With a learned potential, in random cells that it relaxed and DFT didn't, we obtain for Ba6Mg19In4 (#216) (pair: In Mg) a MLIP ordering energy (MLIP-relaxed cells, no DFT relaxation) of 4 meV atom⁻¹. With a learned potential, in random cells that it relaxed and DFT didn't, we obtain for Cr2Ti2O7 (#14) (pair: Cr Ti) a MLIP ordering energy (MLIP-relaxed cells, no DFT relaxation) of 4 meV atom⁻¹. With a learned potential, in random cells that it relaxed and DFT didn't, we obtain for Hf2TaO2N3 (Cmcm) (pair: Hf Ta) a MLIP ordering energy (MLIP-relaxed cells, no DFT relaxation) of 1 meV atom⁻¹.